[r2SCAN meta-GGA] O3 Si1 Zn1 in Ibam, no. 72, Mn(Si), 1/8 substitution: net magnetic moment of the simulation cell (spin only) = 3 μ_B, maximum local spin moment = 2.654 μ_B
[r2SCAN meta-GGA] Hf1 O8 Si1 Sn2 in I-4m2, no. 119, Ge(Si), 1/4 substitution: cell length a = 6.704 Å, c = 6.409 Å, average bond length at the dopant site (4 nearest neighbors) = 1.760 Å, ΔV_atom/V_atom = 0.718 %
[r2SCAN meta-GGA] Ca4 Pb1 Te5 in I4/mmm, no. 139, (100) face, 9.0 Å thick: ionization potential = 4.72 eV
[EAM (force field)] Cu1 Fe1 Pt1 in Imm2, no. 44 (remark: without LO-TO splitting): highest phonon wavenumber at q = 0 (without LO–TO splitting) = 249 cm⁻¹
[MACE-MPA-0 (machine-learned potential)] Sc2TiO5 in Cmcm, (001) surface, 10.0 Å film: surface energy per unit area = 0.96 J/m²
[r2SCAN+D3(BJ)+SOC] Au5In in P2/m: density of electronic states g(E) within roughly 0.2 eV on either side of the Fermi level = 0.299 states/eV per atom
[WC] Cu2 Rh1 Ti1 in P4/mmm, no. 123: density of electronic states g(E) within roughly 0.4 eV on either side of the Fermi level = 0.912 states/eV per atom
[PBEsol+D3(BJ)] ordered Ba₀.₅Sr₀.₅Ca₂P₂ in C2/m, no. 12 (remark: doubtful: it includes the strain energy of another functional's geometry): E_form = -1.15 eV per atom
[DFT (PBEsol)] Au2 In1 Pd1 in I-4m2, no. 119, (100) face, 10.3 Å thick: surface energy per unit area = 1.20 J/m²
[DFT (PBEsol)] ordered Cd₀.₂₅Zn₀.₇₅S₀.₂₅Te₀.₇₅ in Pmm2, no. 25, Se(Te) (next to 2 Cd and 2 Zn), 1/12 substitution: calculated max. energy gap near EF = 0.618 eV, calculated gap between the highest occupied and lowest unoccupied levels = 0.618 eV
[r2SCAN meta-GGA] C3 Co1 N3 Sr3 in P6₃/m, no. 176, (0001) face, 5.3 Å thick: ionization potential = 2.27 eV
[DFT (PBEsol)] C5 Hf4 V1 in I4/mmm, no. 139: lowest optical-branch frequency at the BZ center (negative for an imaginary mode) = 94.22 cm⁻¹
[DFT-LDA] CuSi2P3 in Cc, Se substituting for P (site 2 of 3), 1 in 18: calculated gap between the highest occupied and lowest unoccupied levels = 0.000 eV
[r2SCAN+D4] Cl1 Cs1 F2 in R-3m, no. 166, V(Cl)[0], supercell size: 32 atoms, reference: pure elements: defect formation energy = 2.32 eV
[r2SCAN meta-GGA] Ga3 Rh1 Sc2 in P6₃/mmc, no. 194, Cd(Ga), 1/18 substitution: cell length a = 5.267 Å, c = 8.377 Å, average bond length at the dopant site (12 nearest neighbors) = 2.880 Å, ΔV_atom/V_atom = 1.073 %
[r2SCAN0] InGa4P5 in R3m, neutral Ga vacancy (site 2 of 4), 30-atom cell (remark: doubtful): net magnetic moment of the simulation cell (spin only) = 0.001 μ_B, maximum local spin moment = 0.020 μ_B
[HSE06 hybrid DFT] Ge1 Pt1 Se1 in Pca2₁, no. 29: E_form = -0.69 eV per atom
[EAM (force field)] Ag1 Cu2 Ni1 in R3m, no. 160: C44 = 30.72 GPa, ν (Hill average) = 0.379, polycrystalline longitudinal elastic wave velocity vl = 4.164 km/s, transverse acoustic velocity vT in polycrystalline form = 1.837 km/s, Debye temperature (elastic) = 260.5 K
[r2SCAN meta-GGA] La1 Rh6 Sn4 in P-6m2, no. 187, In(Sn) (6-fold site), doped with 25% indium: cell length a = 7.539 Å, c = 4.108 Å, average bond length at the dopant site (6 nearest neighbors) = 2.703 Å, ΔV_atom/V_atom = 0.176 %
[MACE-MPA-0 (machine-learned potential)] orthorhombic perovskite LaYO₃, H(O) (4-fold site), 1/24 substitution: substitution energy E_sub = 4.54 eV
[HSE12s] NiSe, (110) film, about 9 Å thick, with S for the outermost Se: E_vac − EF = 5.11 eV
[DFT (PBEsol)] Cu2 Ge1 S1 Se2 in Imm2, no. 44: Debye temperature (elastic) = 284.5 K
[HSE06 hybrid DFT] K2TlCl3 in Immm, (001) surface, 20.0 Å film: calculated energy gap = 4.61 eV
[DFT-LDA] InGaN2 in Pmc21, (010) surface, 11.6 Å film (remark: doubtful: it includes the strain energy of another functional's geometry): surface energy per unit area = 1.68 J/m²